ωB97M-V/SMD//B3LYP-D4 with no outer waters gives [VO(C₅H₇O₂)(H₂O)₃]⁺(aq) (distorted octahedral, doublet, ligand bound by 2 carbonyl O; ligand, in any protonation state: acetylacetonate) an intrinsic atomic orbital charge on V of 1.42 e, an intrinsic atomic orbital charge on the acetylacetonate ligand of -0.36 e, an intrinsic atomic orbital charge on the oxo ligand of -0.52 e, a mean intrinsic atomic orbital charge per water ligand of 0.16 e, an intrinsic atomic orbital charge on the most positive H of 0.446 e and a spin population on V of 1.13.